r2SCAN+rVV10 run on SrTiO3 (amorphous), reaction Sr-O + NH3 → Sr-NH2 + H-O of one molecule with one Sr-O bond, one site picked for a low TS, d(Sr–O) = 2.41 Å, CN(attacked Sr) = 7 O, CN(leaving O) = 2 Ti + 1 Sr, angles to the bond at O = 106°, 159° (remark: this method missed its lab check on reaction energies; a learned potential made the glass; other bonds change too; the search is unsure in glasses with a metal; the attacked bond doesn't fully break) finished: G(products) − G(reactants) at 25 °C with each gas at 1 bar = 0.75 eV, G(products) − G(reactants) at 400 °C with each gas at 1 bar = 1.39 eV, G(products) − G(reactants) at 900 °C with each gas at 1 bar = 2.20 eV
r2SCAN+rVV10 run on ZrO2 (amorphous), reaction Zr-O + H2S → Zr-SH + H-O of one molecule with one Zr-O bond, a single bond of length 2.23 Å selected for low TS energy, target Zr bound to 6 O, departing O bound to 4 Zr at 96°, 100° and 121° from the bond (remark: this method missed its lab check on reaction energies; a learned potential made the glass; other bonds change too; the search is unsure in glasses with a metal; the attacked bond doesn't fully break) finished: G(products) − G(reactants) at 25 °C with each gas at 1 bar = 0.97 eV, G(products) − G(reactants) at 400 °C with each gas at 1 bar = 1.62 eV, G(products) − G(reactants) at 900 °C with each gas at 1 bar = 2.43 eV
r2SCAN+rVV10 run on ZnSnO3 (amorphous), reaction Sn-O + H2 → Sn-H + H-O of one molecule with one Sn-O bond, single site chosen for a low-energy product: bond length 1.96 Å, Sn under attack bound to 5 O, departing O bound to 1 Sn and 2 Zn with angles of 110° and 112° to that bond (remark: this method missed its lab check on reaction energies; a learned potential made the glass; other bonds change too; the search is unsure in glasses with a metal; reducing the cations instead may be far more favourable; the attacked bond doesn't fully break) finished: G(products) − G(reactants) at 25 °C with each gas at 1 bar = 0.58 eV, G(products) − G(reactants) at 400 °C with each gas at 1 bar = 1.07 eV, G(products) − G(reactants) at 900 °C with each gas at 1 bar = 1.72 eV
r2SCAN+rVV10 run on Ta3N5 (amorphous), reaction Ta-N + HBr → Ta-Br + H-N of one molecule with one Ta-N bond, one bond selected for low ETS, r = 1.9 Å, CN(attacked Ta) = 6 N, CN(leaving N) = 2 Ta, θ(Ta–N–Ta) = 145° (remark: this method missed its lab check on reaction energies; a learned potential made the glass; other bonds change too; the search is unsure in glasses with a metal; the molecule splits at another bond first; the attacked bond doesn't fully break) finished: G(products) − G(reactants) at 25 °C with each gas at 1 bar = 0.61 eV, G(products) − G(reactants) at 400 °C with each gas at 1 bar = 1.25 eV, G(products) − G(reactants) at 900 °C with each gas at 1 bar = 2.07 eV
r2SCAN+rVV10 run on GeSe (amorphous), reaction Ge-Ge + HF → Ge-F + H-Ge of one molecule with one Ge-Ge bond, at a 2.55 Å bond chosen as representative, where the Ge under attack is bound to 2 Se and 2 Ge and the departing Ge to 3 Se and 1 Ge, the latter's back bonds at 105°, 115° and 132° to the bond (remark: this method missed its lab check on reaction energies; a learned potential made the glass) finished: G(products) − G(reactants) at 25 °C with each gas at 1 bar = 0.48 eV, G(products) − G(reactants) at 400 °C with each gas at 1 bar = 1.04 eV, G(products) − G(reactants) at 900 °C with each gas at 1 bar = 1.75 eV
r2SCAN+rVV10 run on silicon-rich hydrogenated amorphous silicon nitride (SiN:H) with 13% H (modelled as Si52N56H16), reaction Si-Si + NH3 → Si-NH2 + H-Si of one molecule with one Si-Si bond, at one 2.43 Å bond picked for a low transition state, with the attacked Si bonded to 3 N and 1 Si, and the leaving Si to 1 H, 2 N and 1 Si at angles of 106°, 110° and 117° to the bond (remark: this method missed its lab check on reaction energies; the glass is a bond-switching model; other bonds change too) finished: G(products) − G(reactants) at 25 °C with each gas at 1 bar = 0.18 eV, G(products) − G(reactants) at 400 °C with each gas at 1 bar = 0.88 eV, G(products) − G(reactants) at 900 °C with each gas at 1 bar = 1.77 eV
r2SCAN+rVV10 run on Ga2O3 (amorphous), reaction Ga-O + NH3 → Ga-NH2 + H-O of one molecule with one Ga-O bond, for one representative 2.01 Å Ga–O bond, attacked Ga coordinated by 6 O, leaving O by 3 Ga, at 112° and 136° to the breaking bond (remark: this method missed its lab check on reaction energies; a learned potential made the glass; other bonds change too; the search is unsure in glasses with a metal; includes a lasting rearrangement of the glass) finished: G(products) − G(reactants) at 25 °C with each gas at 1 bar = 2.13 eV, G(products) − G(reactants) at 400 °C with each gas at 1 bar = 2.80 eV, G(products) − G(reactants) at 900 °C with each gas at 1 bar = 3.65 eV
r2SCAN+rVV10 run on methyl-terminated OSG (SiCOH) with Me/Si = 1.0 (Si22C22O33H66 cell), reaction Si-CH3 + H2S → Si-SH + CH4 of one molecule with one Si-CH3 bond, scission of one 1.85 Å bond chosen for its low-energy product, with 2 O and 2 C around the attacked silicon and 3 H and 1 Si around the leaving carbon, whose other bonds lie 111°, 111° and 112° from it (remark: this method missed its lab check on reaction energies; the glass is a bond-switching model) finished: ΔG_rxn (25 °C, gas-phase byproduct, each gas at 1 bar) = -0.68 eV, ΔG_rxn (400 °C, gas-phase byproduct, each gas at 1 bar) = -0.61 eV, ΔG_rxn (900 °C, gas-phase byproduct, each gas at 1 bar) = -0.50 eV